Calculated properties

gas-phase dissociation CoCl2(NMe3) → CoCl2 + NMe3 by B2GP-PLYP-D3(BJ)//ωB97X-D3(BJ) (remark: not checked against measurements) -> ΔE_diss(0 K) 1.37 eV
splitting of ReI(g) into atomic rhenium and atomic iodine by CCSD(T)//ωB97X-D3(BJ) (remark: not checked against measurements; includes a large, rough spin-orbit shift; a ground state's spin is unsure) -> ΔE_diss(0 K) 1.89 eV
splitting of a free TeI2 molecule into neutral TeI and I fragments by B2GP-PLYP-D3(BJ)//ωB97X-D3(BJ) (remark: not checked against measurements) -> ΔE_diss(0 K) 1.52 eV
the gas-phase dissociation Ru(CO)4(NMe3) → Ru(CO)4 + NMe3 by r2SCAN-D4//ωB97X-D3(BJ) (remark: not checked against measurements) -> ΔE_diss(0 K) 1.11 eV